Computed values

In experiments on NbC (Fm-3m), the shear modulus is 167 GPa (average shear modulus), the Young's modulus is 580 GPa, the C11 is 620 GPa (rock salt, single crystal) and the C12 is 200 GPa (rock salt, single crystal).
Task: estimate the PBE result for rock salt niobium monocarbide (space group Fm-3m).
Answer: DOS within ~0.2 eV of E_F 0.356 states/eV per atom, average band velocity magnitude at E_F 8.269 10⁵ m/s, shear modulus (VRH average) 206.1 GPa, E_VRH 503.5 GPa, elastic stiffness constant C11 660.0 GPa and elastic stiffness constant C12 121.8 GPa

Q: What does SCAN give for tetragonal CoRuSi4 (space group P4/mmm)?
A: The DOS within ~0.2 eV of E_F is 0.385 states/eV per atom.

Task: estimate the PBEsol result for cubic LuMnRh2 (space group Fm-3m).
Answer: DOS within ~0.2 eV of E_F 0.454 states/eV per atom, average band velocity magnitude at E_F 3.051 10⁵ m/s, electron spin polarization in an energy window around E_F 45.45 %, shear modulus (VRH average) 56.75 GPa, E_VRH 152.1 GPa and elastic stiffness constant C11 227.1 GPa

Task: estimate the PBEsol result for orthorhombic FeMnNi5Pt (space group Immm) (+2% [001] uniaxial strain, lateral dimensions fixed).
Answer: DOS within ~0.2 eV of E_F 0.790 states/eV per atom, electron spin polarization in an energy window around E_F -34.31 %, maximum local spin moment 3.284 μB, energy relative to the unstrained structure 4.045 meV per atom and tension-positive uniaxial stress 5.876 GPa

Task: estimate the LDA result for Pt4SiGe3 (space group I4mm).
Answer: DOS within ~0.2 eV of E_F 0.169 states/eV per atom

Task: estimate the r2SCAN+D3(BJ) result for cubic Rb (rubidium) (space group Im-3m) (uniaxially strained by +2% along [001]).
Answer: DOS within ~0.2 eV of E_F 0.820 states/eV per atom, average band velocity magnitude at E_F 8.158 10⁵ m/s, energy relative to the unstrained structure -0.199 meV per atom and tension-positive uniaxial stress -0.017 GPa

Task: estimate the PBE result for C54 titanium disilicide (+0.75% (001) biaxial strain).
Answer: DOS within ~0.2 eV of E_F 0.373 states/eV per atom, energy relative to the unstrained structure 1.442 meV per atom and average in-plane stress (tensile positive) 2.261 GPa

Q: What does PBEsol give for cubic AuBi2 (space group Fm-3m) (cell parameters taken from AuIn2)?
A: The DOS within ~0.2 eV of E_F is 0.228 states/eV per atom and the average band velocity magnitude at E_F is 14.31 10⁵ m/s.

Q: What does r2SCAN give for zinc-blende GaBi (space group F-43m) (-1% biaxial strain in the (110) plane)?
A: The DOS within ~0.2 eV of E_F is 0.073 states/eV per atom.

Q: What does vdW-DF-C09 give for trigonal FeNi5 (space group P-3m1)?
A: The DOS within ~0.2 eV of E_F is 1.400 states/eV per atom, the electron spin polarization in an energy window around E_F is -73.83 % and the maximum local spin moment is 2.473 μB.

Q: What does rSCAN give for NiAs-type niobium monosulfide?
A: The DOS within ~0.2 eV of E_F is 1.047 states/eV per atom and the average band velocity magnitude at E_F is 3.201 10⁵ m/s.

Task: estimate the PBEsol result for orthorhombic Mg2ScTa (space group Pmm2) (+0.8% (001) biaxial strain).
Answer: DOS within ~0.2 eV of E_F 0.936 states/eV per atom, energy relative to the unstrained structure 0.528 meV per atom and average in-plane stress (tensile positive) 0.799 GPa